Simulation summary

compound & space group & system & method & remark & calculated band gap E$_{g}$ [eV] & expt. \\
\hline
cesium peroxide (CsO) & Immm & biaxially strained by +1% in the (100) plane & HSE06@PBE & - & 3.44 & - \\
rubidium aluminate (RbAlO$_{2}$) & Fd$\bar{3}$m & biaxially strained by +2.4% in the (001) plane & PBEsol & - & 3.20 & - \\
B1 gallium phosphide & - & - & PBE+D4 & - & 0.00 & GaP (zinc blende, F-43m): band gap 2.26 eV (indirect) \\
half-Heusler ScAuSn & - & - & GW (G0W0@PBE) & doubtful: the gap is so narrow that the bands may be crossed or inverted & 0.12 & - \\
La3YO6 & P3m1 & -1% uniaxial strain along [1-100] & HSE06@PBE & - & 5.87 & - \\
HgMg$_{3}$S$_{2}$Se$_{2}$ & P3m1 & - & HSE06@PBE & - & 2.10 & - \\
Ti$_{5}$Nb$_{3}$ & Pm & - & r2SCAN & - & 0.00 & - \\
WMoTe$_{4}$ & P$\bar{3}$m1 & - & rev-vdW-DF2 & - & 0.67 & - \\